Simulation summary

Crystal & Case & Method & Remark & Result \\
\hline
rearranged form of bare monoclinic HfO2(001), after replacing 0.9 O per nm² by S & reaction O(surface) + H2S(g) → S(surface) + H2O(g), 1.05 nm² cell & rev-vdW-DF2//r2SCAN+rVV10 & not checked against measurements & coverage-averaged reaction energy, 0 → this coverage -0.28 eV \\
In-Ga-O in the amorphous phase (In:Ga at. ratio 3:1) & O atom (bonded to 2 In and 1 Ga; 3.30 Å from the defect) at an O vacancy (charge +2; the missing O was bonded to 2 In and 1 Ga; nearest metals In at 2.5 Å, In at 2.6 Å, Ga at 2.9 Å, Ga at 3.1 Å and In at 3.5 Å) & r²SCAN & such values missed their lab check; a learned potential made the glass & ¹⁷O quadrupolar coupling constant C_Q 3.50 MHz; asymmetry parameter η of the electric field gradient tensor 0.19 \\
adlayer of NH2 on Si-terminated PtSi(011) (axes b < a < c) & 1.58 nm² cell & rev-vdW-DF2 & not checked against measurements; the surface itself rearranges & average formation energy per adsorbate at a coverage of 10.1 nm⁻², relative to gas-phase NH3 and H2 -0.64 eV \\
NH2/NH-terminated amorphous Si3N4 (4.3 NH2/nm², 4.3 NH/nm²) & reaction [C4H11N]* + HfCl4 → [C4H11N]·HfCl4* at a full inhibitor layer of butylamine (bound by BuNH2 → C4H11N*; 1.7 per nm²), 1.16 nm² cell & rev-vdW-DF2//r2SCAN+rVV10 & not checked against measurements; its edge-sharing tetrahedra may be unusually reactive; one patch of a glass that a learned potential made; the reference layer relaxed to a lower form; the separated products may be too high; the slab has a lower form & E(separated products) − E(separated reactants) 0.69 eV \\
amorphous Al2O3 with 7.2 OH groups/nm² & Cl atom (bonded to Si; accepting an H bond from O) of intact adsorbed SiH2Cl2, coverage 0.90 per nm² & r2SCAN ΔSCF on r2SCAN+rVV10 geometries & its lab check passed, but had no case like this; one small patch, and a learned potential made the glass; the surface is metastable, as it has a lower form; a bond of the surface opens & Cl 2p3/2 core-electron binding energy (CEBE) from the adsorbate-free substrate's vacuum level on a scale anchored to one measured line 204.85 eV \\
a shorted capacitor of polar (Pca21) HfO2 (111) between N-ended WN(0001) electrodes & 6 cation planes thick, NiAs-type WN strained to fit the film, abrupt single-domain model, polarization counted from cubic fluorite & PBEsol on r2SCAN+rVV10 geometries & not checked against measurements; the electrode is strained by up to 5.0%; an electrode reconstructed & out-of-plane electric field Ez inside the film (negative if antiparallel to P) 5.5 MV/cm \\
clean W(110) surface & reaction [C4H7O]* + Hf(MeCp)2Me(OMe) → Me* + [C4H7O]Hf(MeCp)2(OMe)* (Hf(MeCp)2Me(OMe) = methoxo(methyl)bis(methylcyclopentadienyl)hafnium) at a full inhibitor layer of butanal (bound by butanal → C4H7O* + ½ H2; 4.0 per nm²), less one molecule per cell,, 1.48 nm² cell, gas at 10 Pa & transition-state theory on optB88-vdW//r2SCAN+rVV10 & not checked against measurements; from a constrained structure, not a true saddle; the product can fall back, so it assumes a further step that takes 1 s; with estimated vibrations & log10 of the net turnover frequency in s⁻¹ at 150 °C, neglecting competing reactions -4.2; log10 of the net turnover frequency in s⁻¹ at 250 °C, neglecting competing reactions -5.9; log10 of the net turnover frequency in s⁻¹ at 350 °C, neglecting competing reactions -7.7 \\
non-crystalline In–Ga–Zn oxide with [In]:[Ga]:[Zn] = 1:1:4 & In atom (bonded to 6 O; 3.75 Å from the defect) at an O vacancy (charge +2; the missing O was bonded to 1 In and 3 Zn; nearest metals Zn at 1.9 Å, Zn at 2.1 Å, In at 2.2 Å, Zn at 2.5 Å and Zn at 3.6 Å) & r²SCAN & not checked against measurements; a learned potential made the glass; without the cell's charged background, about 0.2 eV higher per unit of positive charge; with the core hole its sign may differ & ΔEB(In 1s, initial state) with respect to the pristine-film In average -0.05 eV; initial-state ΔBE(In 1s) vs. the same atom without the defect 0.25 eV \\
(101) surface of α-cristobalite SiO2 with a single-silanol density of 4.9 nm⁻² & surface O atom (bonded to Si, and to Zn of the adsorbate; 0.3 Å below the adsorbate-free surface's top heavy atom) beside the adsorbed product of the step O-SiMe3* + ZnEt2 → O-ZnEt* + SiMe3Et (earlier: SiMe3(NMe2) binds at O-H and loses NMe2 as HNMe2), coverage 0.61 per nm² & PBEsol ΔSCF on r2SCAN+rVV10 geometries & its lab check passed, but had no case like this; the product may have lower forms & O 1s core-electron binding energy (CEBE) from the adsorbate-free substrate's vacuum level on a scale anchored to one measured line 536.41 eV; O 1s CLS relative to the substrate component -1.53 eV \\
the reaction cyclo[C(CH2CH3)CH2CH2CH2CH2]* → cyclo[C(CH2CH3)CH2CH2CH2CH]* + H* on Al/Ir-terminated IrAl(110) & - & RPBE//rev-vdW-DF2 & - & energy barrier for the surface reaction from the adsorbed initial state 0.56 eV \\
Si0.5Ge0.5(100)-(2×1), with one H on each dimer atom & etch step (*Ge)(*GeH)(*Si)Si(OH) + H2O(g) → (*Ge)(*Si)Si(OH)2 + *GeH2 (H2O breaking the Si-Ge dimer bond), at the Si that starts bonded to O at 1.66, Si at 2.36, Ge at 2.40 and Ge at 2.46 Å, whose 2.46 Å bond breaks, 1.22 nm² cell & RPBE//r2SCAN+rVV10 & r2SCAN+rVV10 missed its lab check on barriers; one random arrangement of the alloy & activation energy from the adsorbed state 1.44 eV; transition-state energy relative to the separated reactants 1.26 eV; Ea,rev 1.63 eV \\
bare Cu(111) & reaction Ru(EtCp)2 → Ru(EtCp)* + EtCp* (Ru(EtCp)2 = bis(ethylcyclopentadienyl)ruthenium) at a full inhibitor layer of 1,3-dimethylimidazol-2-ylidene (bound by IMe → C5H7N2* + ½ H2; 3.4 per nm²), 1.48 nm² cell, gas at 10 Pa & transition-state theory on optB88-vdW//r2SCAN+rVV10 & not checked against measurements; a surface atom is drawn up, over an unknown barrier; from a constrained structure, not a true saddle; the final products' energy is unknown; with estimated vibrations & log10 of the net turnover frequency in s⁻¹ at 150 °C, neglecting competing reactions -33.4; log10 of the net turnover frequency in s⁻¹ at 250 °C, neglecting competing reactions -27.2; log10 of the net turnover frequency in s⁻¹ at 350 °C, neglecting competing reactions -22.8 \\
non-crystalline In–Ga–Zn oxide with [In]:[Ga]:[Zn] = 10:1:1 & In atom (bonded to 5 O; 3.73 Å from the defect) at an O vacancy holding two H (charge +2; as one H on metal and a hydroxyl; the missing O was bonded to 3 In; nearest metals In at 1.8 Å, In at 2.3 Å, In at 2.3 Å, In at 3.2 Å and In at 3.6 Å) & LAK on r2SCAN geometries & such values missed their lab check, which had only other elements; a learned potential made the glass & ¹¹⁵In nuclear quadrupole coupling constant (C_Q) 325 MHz \\
reaction Ta(CH3NCH2)(N(CH3)2)4* → Ta(N(CH3)2)4* + CH3NCH2* on Al-terminated Al3Ta(110) & - & harmonic transition-state theory on RPBE//rev-vdW-DF2 & - & decadic logarithm of the forward rate coefficient in s⁻¹ at 200 °C 9.3; decadic logarithm of the forward rate coefficient in s⁻¹ at 300 °C 10.2; decadic logarithm of the forward rate coefficient in s⁻¹ at 400 °C 10.8; log10(k_rev/s⁻¹) at 300 °C, per site at unit coverages 11.2 \\
decomposition of chemisorbed or physisorbed CH3NH to surface-bound CH3N and H on Si/Ti-terminated Ti5Si3(0001) & - & optB88-vdW//rev-vdW-DF2 & not checked against measurements; the program warned about an electronic state & reaction energy relative to isolated adsorbed species, without coadsorbate interactions -1.88 eV \\
gas-phase reaction Ir(C5Me5)(C2H4)2 + NH3 → Ir(NH2)(C2H4)2 + C5Me5H & - & transition-state theory on ωB97M(2)//ωB97M-V & not checked against measurements; the saddle lies below the separated products; the barrier from the reactants' complex may be much higher & decadic logarithm of the rate per molecule (s⁻¹) at T = 200 °C with 100 Pa of the co-reactant -22.2; decadic logarithm of the rate per molecule (s⁻¹) at T = 300 °C with 100 Pa of the co-reactant -18.1; decadic logarithm of the rate per molecule (s⁻¹) at T = 400 °C with 100 Pa of the co-reactant -15.2 \\
perovskite modification of SmScO3 & stress-free, space group Pnma, pseudocubic axes a ≤ b ≤ c & PBEsol on r2SCAN+rVV10 geometries & not checked against measurements & mean Z*aa(O) -2.52 e; site-averaged b-axis Born effective charge of oxygen -2.72 e; average dynamical effective charge of oxygen in the c direction -2.72 e \\
AlH3(N(CH3)3) adsorbed on Al/Ni-terminated NiAl(110) precovered with 4.3 CO per nm² & 0.94 nm² cell & r2SCAN+rVV10//rev-vdW-DF2 & the same calculation in rev-vdW-DF2 missed its lab check on clean surfaces & adsorbate binding energy (negative = attractive) -2.45 eV; adsorption energy penalty vs. the clean surface (positive = weaker binding) -0.10 eV \\
gaseous AsH2(NEt2) & name: (diethylamino)arsine & PBE0-D3(BJ)//ωB97X-D3(BJ) & not checked against measurements; the ion is at best metastable & adiabatic ionisation energy 7.37 eV; EA (adiabatic) -0.50 eV; negative-ion vertical detachment energy 0.98 eV \\
Mo(CH2CHCH2)(CH2CHCH)* dissociation into Mo(CH2CHCH2)* and CH2CHCH* on Mo(110) & - & RPBE//rev-vdW-DF2 & the barrier may be too low, as DFT didn't follow the whole path & energy barrier for the surface reaction from the adsorbed initial state 1.02 eV \\
bare (110) face of RuAl & surface Al atom (bonded to 6 Ru and 3 Al, and to Cl of the adsorbate; level with the adsorbate-free surface's top heavy atom) beside reacted SiMe3Cl (split into C2H6Si (on Ru), CH3 (on Ru) and Cl (on Al and Ru)), coverage 1.00 per nm² & RPBE ΔSCF on r2SCAN+rVV10 geometries & its lab check passed, but had no case like this; other products may be lower & Al 2p3/2 CLS relative to the substrate component 0.60 eV \\
formation of 2 N* from surface-bound N2 on the (111) facet of Ir with NH already adsorbed at an areal density of 3.9 nm⁻² & 1.03 nm² cell & harmonic transition-state theory on rev-vdW-DF2 & this method missed its lab check on clean surfaces' barriers; the barrier may be far too high, as the path may not begin at the reactant's lowest pose; counts from the reactant's rearranged layer; the top may be too high, as its layer is in a higher form than the reactant's; the search may have missed a lower arrangement of the layer & base-10 logarithm of the reaction probability per incident gas molecule at 300 °C, if not blocked by the layer -23.8 \\
Si-Ge bond oxidation by H2O2 + HCl in water (SiGe, cluster model SiH2(GeH3)-GeH3) & 3 further explicit waters, etchant at 1 mol/L, its parts already together, one-step oxidation & ωB97M-V/C-PCM//B3LYP-D4 & this method missed its lab check & free energy of the pre-reaction complex with respect to the isolated reactants at 25 °C 51.9 kJ/mol; Gibbs energy of the transition state relative to the separated reactants (Si-O forms, Ge-O forms, Si-Ge breaks, O-O breaks and H transfer, 25 °C) 140.0 kJ/mol; free energy of the product complex with respect to the isolated reactants at 25 °C -394.0 kJ/mol \\
low-density amorphous InGaZnO4 (5.53 g/cm³) & Ga atom (bonded to 4 O; 3.82 Å from the defect) at an O vacancy holding two H (charge +2; as one H on metal and a hydroxyl; the missing O was bonded to 1 In, 1 Ga and 1 Zn; nearest metals Zn at 1.9 Å, In at 2.1 Å, Ga at 2.7 Å, Zn at 3.4 Å and Zn at 3.4 Å) & r²SCAN & not checked against measurements; a learned potential made the glass; without the cell's charged background, about 0.2 eV higher per unit of positive charge; with the core hole its sign may differ & ΔEB(Ga 1s, initial state) with respect to the pristine-film Ga average 0.21 eV; initial-state ΔBE(Ga 1s) vs. the same atom without the defect 0.07 eV \\